First-principles data

According to DFT (PBE), Pb3ZrSn2O9 in Amm2 has a CBM effective mass of 0.45 m_0.
According to PBE+D3(BJ), GaS in R3m (+3.6% uniaxial strain along [0001], other dimensions held) (remark: doubtful) has a CBM effective mass of 0.48 m_0.
At the DFT (PBEsol) level, MgBeZn2S4 in R3m (-1.2% uniaxial strain along [1-100]) shows a CBM effective mass of 0.22 m_0.
According to mBJ, KBe2BO3F2 in R32 (+0.8% uniaxial deformation along [11-20]) has a CBM effective mass of 0.68 m_0.
According to revTPSS, TiSiC2 in P63mc has a CBM effective mass of 0.36 m_0.
According to rVV10, CrMo3O12 in Pm (+1% uniaxial deformation along [010]) (remark: doubtful: the k-points may have missed a band edge, or a crossing of bands) has a CBM effective mass of 1.68 m_0.
As measured, GaP0.25As0.75 (alloy, F-43m) has an electron mass of 0.15 m_e (5.7e+18 carriers per cm³, 300 K, n-type, reflectivity and Faraday rotation). According to DFT (PBE), Ga4PAs3 in R3m has a CBM effective mass of 0.03 m_0.
According to LAK, In2GaAlO6 in Cm has a CBM effective mass of 0.26 m_0.
According to DFT-LDA, a two-dimensional structure of ZrMo2O8 has a CBM effective mass of 0.62 m_0.
At the DFT (PBEsol) level, MgCd2Zn5S8 in P3m1 shows a CBM effective mass of 0.16 m_0.
At the DFT (PBEsol) level, Pb2TiSnO6 in Fm-3m shows a CBM effective mass of 0.28 m_0.
According to PBEsol+D3(BJ), wurtzite AlN in P63mc has a CBM effective mass of 0.31 m_0.
According to DFT-LDA, In2GaAlP4 in P-4m2 (-0.5% (001) biaxial strain) has a CBM effective mass of 0.11 m_0.
At the r2SCAN meta-GGA level, YIn2N3 in C2/c (-1.5% (001) biaxial strain) shows a CBM effective mass of 0.16 m_0.
According to WC, Cs2FeGaS4 in C2 (+1.5% (001) biaxial strain) (remark: doubtful) has a CBM effective mass of 3.77 m_0.
At the DFT (PBE) level, Ga2Al2GeO8 in Cm shows a CBM effective mass of 0.33 m_0.